Calculated properties

When a vertical In2Se3-oct/HgI2 heterostructure of monolayers is calculated with r2SCAN+rVV10 with HSE06 band edges, the CBO (In2Se3-oct − HgI2) is -1.46 eV.
When a film of Cmcm CrB(111) on F-43m ZnS(110) is calculated with r2SCAN+rVV10 (remark: this method failed a lab check: work of separation), the work of separation is 1.04 J/m².
When the Ge0.9375Sn0.0625/Si heterojunction, coherently strained to (110)-oriented Si0.71875Ge0.28125 is calculated with HSE06 with spin–orbit coupling, the CBO (Si − Ge0.9375Sn0.0625) is -0.172 eV, the VBO (Ge0.9375Sn0.0625 − Si) is 1.07 eV, the calculated band gap Eg of Ge0.9375Sn0.0625 is 0.148 eV and the calculated band gap Eg of Si is 1.04 eV.
When a film of Fm-3m LaS(100) on P-62m Pd2Si(11-21) is calculated with r2SCAN+rVV10, the work of separation is 1.84 J/m², the minimum distance across the interface d_min is 2.57 Å and the contact potential difference Φ(LaS) − Φ(Pd2Si) is -3.11 eV.
When MnFe4CoRh2 intermetallic (#123) is calculated with r2SCAN, the average volume per atom is 12.7 Å³ per atom.
We ran r2SCAN on N in the Cu matrix (T = 550 K) and found that its ΔG_seg (bulk → GB) is -0.611 eV, its solute segregation energy at the strongest trapping site is -0.872 eV and its volume change per solute atom is 9.88 Å^3.
When R-3m AgScO2(01-12)/P4mm BaTiO3(100) is calculated with r2SCAN+rVV10 with HSE06 band edges, the VBO (AgScO2 − BaTiO3) is 1.16 eV and the CBO (AgScO2 − BaTiO3) is 1.40 eV.
We ran r2SCAN+rVV10 on a vertical TeO2/In2Se3-oct heterostructure of monolayers and found that its interfacial binding energy (Eb) is 13.5 meV/Å², its vertical distance between the layers is 3.15 Å and its interfacial dipole step ΔV is -0.0461 eV.